hydroxylated α-Al2O3(0001), with 15.3 bridging OH per nm², In atom (bonded to 6 O, and to O of the surface) of intact adsorbed In(acac)3, coverage 0.73 per nm² by r²SCAN on r²SCAN+rVV10 geometries => ground-state q_Bader(In) 2.08 e, Bader charge of In with the core hole (hole charge included) 2.52 e, core-hole-induced increase in the adsorbate's Bader electron count (overestimates CT) 0.16
amorphous Ga-Zn oxide (Ga:Zn = 1:1), O atom (neighbours Ga at 1.85 Å (which has 4 O), Ga at 1.89 Å (3 O), Ga at 1.97 Å (5 O); 2.77 Å from the defect) at an O vacancy holding one H (charge 0; as H on metal; the missing O was bonded to 3 Ga; nearest metals Ga at 1.6 Å, Ga at 2.0 Å, Ga at 2.1 Å, Zn at 3.2 Å and Zn at 3.3 Å) by LAK on r²SCAN geometries (remark: not checked against measurements; a learned potential made the glass; it may ionize in a larger cell; this form is never the stable one in HSE06) => ¹⁷O Fermi contact term -77.0 MHz, smallest-magnitude ¹⁷O A-tensor principal component -63.0 MHz, principal value of A(¹⁷O) with the second-largest magnitude -64.0 MHz, largest-magnitude principal value of the ¹⁷O hyperfine tensor -105 MHz
gas-phase protolysis MnCp2 + HBr → MnCpBr + CpH by r²SCAN-D4//ωB97X-D3(BJ) (remark: the same calculation in ωB97M-V missed its lab check on transition metals' reaction enthalpies; a ground state's spin is unsure) => ΔrH(298 K) -65.2 kJ mol⁻¹
amorphous multicomponent oxide with In, Ga and Zn cations in a mole ratio of 3:2:1, O atom (bonded to 3 In and 1 Ga; 2.51 Å from the defect) at an O vacancy holding one H (charge +1; as H on metal; the missing O was bonded to 2 In, 1 Ga and 1 Zn; nearest metals Ga at 1.8 Å, Zn at 2.1 Å, In at 2.2 Å, In at 2.5 Å and In at 3.4 Å) by r2SCAN (remark: not checked against measurements; a learned potential made the glass; without the cell's charged background, about 0.2 eV higher per unit of positive charge; with the core hole its sign may differ) => O 1s binding energy shift without final-state effects, relative to the O average in the defect-free film 0.15 eV, initial-state chemical shift of the O 1s XPS binding energy from the same atom's defect-free value 0.23 eV
dissociation of adsorbed AlCl3 into AlCl2* and Cl* on Al-terminated ZrAl3(110) (D0₂₃ structure) by harmonic transition-state theory on optB88-vdW//rev-vdW-DF2 (remark: the same calculation in rev-vdW-DF2 missed its lab check on barriers) => log10 of the rate constant of the forward reaction in s⁻¹ at 200 °C 11.1, log10 of the rate constant of the forward reaction in s⁻¹ at 300 °C 11.4, log10 of the rate constant of the forward reaction in s⁻¹ at 400 °C 11.6, log10 of the reverse rate constant in s⁻¹ at 300 °C, per site at unit coverages 11.1, log10 of the fraction of gas-phase collisions with the surface that lead to reaction at 300 °C 0.0
amorphous multicomponent oxide with In, Ga and Zn cations in a mole ratio of 1:3:6, O atom (bonded to 1 Ga and 3 Zn; 3.42 Å from the defect) at interstitial H (charge +1; as a hydroxyl; nearest metals Zn at 2.5 Å, Zn at 2.5 Å, Zn at 2.6 Å, Ga at 3.1 Å and In at 3.6 Å) by HSE06 on r²SCAN geometries (remark: such values missed their lab check; a learned potential made the glass; includes a lasting rearrangement of the glass; the sign means little, as η is near 1) => ¹⁷O quadrupolar coupling constant C_Q -2.51 MHz
amorphous Ga2O3, O atom (bonded to 3 Ga; 3.82 Å from the defect) at an O vacancy with one H 2.4 Å away (charge -1; as H on metal; the missing O was bonded to 4 Ga; the metals nearest to the vacant site are Ga at 1.2 Å, Ga at 1.5 Å, Ga at 3.2 Å, Ga at 3.4 Å and Ga at 3.4 Å) by HSE06 on r²SCAN geometries (remark: such values missed their lab check; a learned potential made the glass; metals trap two of the electrons) => ¹⁷O quadrupolar coupling constant C_Q 5.91 MHz
CHC* dissociation into CH* and C* on the Al-terminated Ni2Al3(10-11) surface by RPBE//rev-vdW-DF2 => activation barrier relative to the adsorbed reactant 1.39 eV
nickel monosilicide (Pnma), bound O–vacancy pair, with the vacancy on the Ni site,, O coordinated by 3 Si, vacancy formation energy included, O from H2O releasing H2, removed Ni referenced to elemental Ni by RPBE on rescaled r²SCAN geometries (remark: not checked against measurements) => heat of solution without zero-point correction 2.64 eV, E_sol incl. r2SCAN ZPE 2.44 eV
the gas-phase reaction La(OMe)3 → La(OMe)2 + OMe by a collision-limit estimate on ωB97M(2)//PBE0-D3(BJ) (remark: not checked against measurements) => log10 of the upper limit to the high-pressure-limit rate constant (s⁻¹) at 200 °C -30.5, log10 of the upper limit to the high-pressure-limit rate constant (s⁻¹) at 300 °C -21.9, log10 of the upper limit to the high-pressure-limit rate constant (s⁻¹) at 400 °C -15.9
baddeleyite (zirconium(IV) oxide), Al-Y pair (AlZr–YZr), charge -1, spin 1/2, about C1 symmetry, nucleus: Al with 6 O at 1.86 to 2.12 Å, part of the defect, 1.89 Å from the atom with the most spin by DD-PBE0 on HSE06 geometries (remark: this charge is never the stable one) => ²⁷Al quadrupolar coupling constant -3.03 MHz, local spin population from Voronoi analysis -0.005 electrons
a bilayer of GaSe-type Ga2SSe (S-Ga-Ga-Se from the bottom) on ZrS2 sliding from AbC AccA to AbC BaaB stacking, sites lettered from the bottom, anions in capitals, strained to a common lattice by optB86b-vdW (remark: not checked against measurements) => lattice parameter 3.669 Å, change in the electrostatic potential offset (upper vacuum plateau minus lower) -56.6 mV, half the magnitude of the change in 2D out-of-plane polarization on switching 0.251 pC/m
thermal atomic layer deposition of iridium on Ir(111) from IrCp(cod) followed by O3 and then H2, doses: 10 Pa for 2 s then 100 Pa for 10 s then 100 Pa for 10 s, with 5 s purges, cod: 1,5-cyclooctadiene by a mean-field microkinetic model on rev-vdW-DF2 (worse than guessing on published processes) (remark: this model missed its lab check; the model has no sink for the precursor's carbon, so any that stays limits growth; self-limited growth) => net Ir deposition per ALD cycle at 300 °C 0.51 atoms/nm²
bare monoclinic HfO2(-111), reaction H2 → H* + H* (dissociative adsorption), 1.31 nm² cell by r²SCAN+rVV10 => TS bond length of the new H-O bond 1.25 Å, TS bond length of the new H-Hf bond 2.09 Å, H-H distance at the transition state (a bond that the reaction breaks) 1.03 Å, lower limit on νi of the TS imaginary mode 939 cm^-1
Ti substituting for Mo at the coincidence interface of tetragonal MoSi2(110) with Ti-terminated TiN(111), solute substitution for Mo at a distance of 3.5 Å from the interface plane, one solute per 0.71 nm², 4:9 surface-cell coincidence, 0.1° rotation, strain on TiN 0.9% and 0.6% by r2SCAN (remark: not checked against measurements; an idealized interface, with no sites tried inside the TiN; may not be fully relaxed) => E_seg relative to a substitutional site in bulk MoSi2 (negative if bound) -0.07 eV
Ti2AlN (P63/mmc), interstitial Au by r2SCAN (remark: not checked against measurements) => heat of solution of Au from bulk gold 1.46 eV
surface reaction MoO(OH)Cl2* → MoOCl2* + OH* on tetragonal MoSi2(110) (Mo/Si termination) by RPBE//rev-vdW-DF2 (remark: this method puts whole depositions too far uphill) => reaction energy with each species adsorbed separately 0.19 eV
the gas-phase protolysis Si(CH3)3(NH2) + NH3 → Si(CH3)2(NH2)2 + CH4 by ωB97M-V//ωB97X-D3(BJ) => Eckart transmission coefficient for the highest-energy transition state at 100 °C 1.9, Eckart transmission coefficient for the highest-energy transition state at 200 °C 1.5, Eckart transmission coefficient for the highest-energy transition state at 300 °C 1.3, Eckart transmission coefficient for the highest-energy transition state at 400 °C 1.2
zinc blende Al0.75Sc0.25N with Zn on 4.17% of the cation sites and Hf on 4.17% of the cation sites, stress-free, one quasi-random Al32Sc12Hf2Zn2N48 cell by r²SCAN+rVV10 => effective coordination number around Hf 4.0, mean interatomic distance from Hf to its bonded neighbors 2.043 Å, effective coordination number around N 3.8, mean interatomic distance from N to its bonded neighbors 1.945 Å
α-quartz silicon(IV) oxide, F-S pair (FO–SO), charge 0, spin 1/2, about C1 symmetry, nucleus: S with 2 Si at 2.07 to 2.11 Å, part of the defect, 2.11 Å from the atom with the most spin by HSE06 (remark: this charge is never the stable one; the isotropic part lacks core polarization) => ³³S HFC tensor principal component (smallest in magnitude) -5.21 MHz, sulfur-33 hyperfine interaction principal value of second-largest magnitude -5.68 MHz, ³³S principal hyperfine coupling constant of largest magnitude 42.4 MHz
InN(0001) surface with spectator H adatoms away from the reaction site, reaction GaCl3(g) + NH2* → NH(GaCl2)* + HCl(g) (exchange with a surface group; the two bonds swap partners) at a surface In atom, 75% H coverage of the top-layer atoms, H bonded to a neighbouring In, lateral cell area 1.30 nm² by r²SCAN+rVV10 (remark: not checked against measurements; other bonds change too; the saddle may be that of another motion; the surface rearranged as it relaxed) => reaction barrier starting from an intermediate, E_act 2.73 eV, ΔETS with reactants at infinite separation as reference -0.43 eV, reverse barrier from an intermediate 1.39 eV, Ea,overall incl. desorption (largest energy increase from any state to a later one) 2.93 eV
amorphous In-Zn oxide (In:Zn = 1:2), O atom (bonded to 3 In and 1 Zn; to 2 In and 2 Zn without the defect; 1.91 Å from the defect) at an O vacancy holding two H (charge +2; as one H on metal and a hydroxyl; the missing O was bonded to 1 In and 3 Zn; nearest metals Zn at 1.7 Å, In at 1.9 Å, Zn at 2.2 Å, Zn at 2.7 Å and In at 3.3 Å) by HSE06 on r²SCAN geometries (remark: such values missed their lab check; a learned potential made the glass) => ¹⁷O quadrupolar coupling constant C_Q 2.90 MHz
reaction Rh(C2H4)2(Cp)* + O* → Rh(cyclo[CCHCHCHCH])(C2H4)2* + OH* on Rh(100) by RPBE//rev-vdW-DF2 (remark: an adsorbate's ring lies on the surface, and has nearly left its metal) => reaction barrier referenced to the separately adsorbed reactants 1.12 eV
SiC (F-43m), in tension along [221], other stresses relaxed by r2SCAN (remark: on a coarse k-mesh that may miss the band edges) => band gap at the r2SCAN maximum stress 0.90 eV
rock-salt MgO with 1 Ge for Mg and 1 Mg vacancy in 16 formula units, lowest arrangement found, stress-free, space group I4/mmm, pseudocubic axes a ≤ b ≤ c by LDA (remark: the same calculation in r2SCAN+rVV10 missed its lab check) => ω_soft (E ∥ a) 351 cm^-1, soft-mode wavenumber along b 351 cm^-1, frequency of the c-polarised soft phonon 422 cm^-1, soft-mode fraction of the ionic dielectric constant along a 0.23, b-axis soft-mode contribution normalized to the b-axis ionic dielectric constant 0.23, soft-mode share of the c-axis lattice permittivity 0.44
CdF2(111), reaction Cd* + F* + HI(g) → CdI* + HF(g) at a top Cd atom (originally bonded to 7 F), 1.50 nm^2 surface supercell by ωB97M-V//r²SCAN+rVV10 (remark: not checked against measurements) => reaction energy of the ligand's uptake -1.19 eV
β-Si3N4(0001), surface coverage 6.0 NH2 nm⁻² and 6.0 NH nm⁻², reaction Ni(CO)4 → Ni(CO)3* + CO (neutral ligand's displacement), periodic surface cell, 1.50 nm² by r²SCAN+rVV10 => d(Ni–N) at the TS (bond formed) 2.97 Å, R(Ni-C) in the transition-state geometry, bond broken 2.72 Å, minimum possible magnitude of the imaginary frequency at the saddle point 119 cm^-1
In_Hf point defect close to the interface of amorphous HfO2 on amorphous In3GaZn2O8, 1.2 Å deep in the a-HfO2 layer measured from interface 2, bonded to 6 O by r2SCAN (remark: one site in one model; involves a charge at which the stack's own anions bond to each other; the same calculation in HSE06 missed its lab check) => effective correlation energy U_eff at charge state 0 -0.22 eV
Si-N bond cleavage in Si(NH2)2(OH)-NH2 (silicon nitride cluster model) by HO2⁻ in water, O-O bond of HO2⁻ retained, extra explicit waters: 3, etchant: 1 M, mechanism: associative by LC-ωPBE-D3(BJ)/SMD//B3LYP-D4 (remark: this method missed its lab check) => free energy of adduct intermediate IM3 with respect to the isolated reactants at 25 °C 0.7 kJ mol⁻¹, ΔG(TS4) vs. separated reactants (Si–N cleavage, 25 °C) 8.8 kJ mol⁻¹, Gibbs free energy of the product complex relative to the separated reactants at 25 °C -31.9 kJ mol⁻¹
Cl2 on Si0.5Ge0.5(100) with mixed Si–Ge dimers, OH on the Si end and H on the Ge end, on alternate sides of the row, undissociated, 0.82 molecules/nm² by r²SCAN+rVV10 (remark: one random arrangement of the alloy; at best metastable, as a reacted form is lower in r2SCAN+rVV10) => minimum H-bond length, surface O-H···Cl (H···acceptor distance) 2.37 Å, largest Cl-Cl bond length change, adsorbed minus free molecule 0.047 Å
an Al vacancy near the interface of pseudomorphic Al0.25Ga0.75N on GaN(0001), 1.0 Å into the Al0.25Ga0.75N from interface 2, the N face, (000-1), of GaN against Al0.25Ga0.75N, at a site bonded to 4 N by HSE06 (remark: one site in one model) => net spin magnetic moment in charge state 0 3 μB, shortest N···N separation across the vacancy, charge state 0 3.46 Å, highest Hirshfeld atomic spin density, on N, q = 0 0.63 μB
a-InZnO (In:Zn = 1:5), O atom (neighbours Zn at 1.96 Å (which has 4 O), Zn at 1.97 Å (4 O), Zn at 2.02 Å (4 O), In at 2.15 Å (3 O); 3.09 Å from the defect) at an O vacancy holding one H (charge -1; as H on metal; the missing O was bonded to 2 In and 2 Zn; nearest metals Zn at 1.8 Å, Zn at 2.0 Å, In at 2.3 Å, In at 2.7 Å and Zn at 3.4 Å) by r²SCAN ΔSCF (remark: not checked against measurements; a learned potential made the glass; it may ionize in a larger cell; metals trap two of the electrons, and in HSE06 such forms are almost never as stable as charge +1; without the cell's charged background, about 0.2 eV higher per unit of positive charge) => ΔEB(O 1s) with respect to the pristine-film O average -0.31 eV